| Crystal | Case | Functional | Remark | Co-adsorption energy of both molecules before reaction (negative if bound) [eV] | Reaction energy (from the separated reactants to the separated products) [eV] | Reaction energy (from the separated reactants to the separated products, at the best site found) [eV] | Reaction energy (from the separated reactants to the adsorbed products, before desorption) [eV] |
|---|---|---|---|---|---|---|---|
| OH-terminated amorphous SiO₂ (4.1 OH nm⁻²) | etch step (*O)SiF3 + HF(g) + MeOH(g) → *OH + CH3OH(g) + SiF4(g) (HF breaking the last Si-O back bond, with MeOH as the proton's relay; once the site has reacted with 2 HF), at the Si that starts bonded to F at 1.56, F at 1.57, F at 1.57 and O at 1.60 Å, whose 1.60 Å bond breaks, 1.45 nm² cell | HSE06-D3(BJ)//r²SCAN+rVV10 | not checked against measurements; one patch of a glass that a learned potential made; one site of one small amorphous model; the surface is metastable, as it has a lower form | -1.22 | 0.14 | -0.15 | -0.85 |